Au deposited on AlP(001); r2SCAN with HSE06 band edges (remark: this method failed a lab check: a barrier's change between two contacts on one III–V crystal; this method failed a lab check: a barrier's change between two nitrides or other such compounds on Si or Ge); electron barrier: 0.98 eV; hole barrier: 1.27 eV
AuCu3-type TmIn3(111)/palmierite-type Ba3P2O8(0001) stack; r2SCAN+rVV10 with HSE06 band edges (remark: this method failed a lab check: a barrier's change between two metals on one substrate; 4f levels left out); electron barrier: 3.89 eV; hole barrier: 3.17 eV